- monoclinic InGaZnO4 (IGZO) (P2/m, no. 10), indium vacancy, Ga and Zn ordered in rows, charge -1, spin 1, on the In site with 6 O at a mean 2.19 Å, about C2h symmetry, nucleus: In with 6 O at 2.15 to 2.21 Å, 3.82 Å from the atom with the most spin, mean of 2 alike: r2SCAN on HSE06 geometries (remark: this charge is never the stable one) indium-115 quadrupole coupling constant eQV_zz/h 140 MHz, net spin within the atom's Voronoi cell 0.000 electrons
- bixbyite In2O3 (Ia-3), Al on In's site, charge +1, spin 1/2, on the In site with 6 O at a mean 2.19 Å, about C2 symmetry, nucleus: In with 6 O at 2.17 to 2.25 Å, 4.84 Å from the atom with the most spin, mean of 2 alike: PBEsol on HSE06 geometries indium-115 quadrupole coupling constant eQV_zz/h 154 MHz, net spin within the atom's Voronoi cell 0.000 electrons
- wurtzite ZnO (P63mc), In on Zn's site next to a vacancy of Zn, charge 0, spin 1/2, about C1 symmetry, nucleus: In with 4 O at 1.98 to 2.16 Å, part of the defect, 4.56 Å from the atom with the most spin: PBEsol on HSE06 geometries indium-115 quadrupole coupling constant eQV_zz/h 243 MHz, net spin within the atom's Voronoi cell 0.000 electrons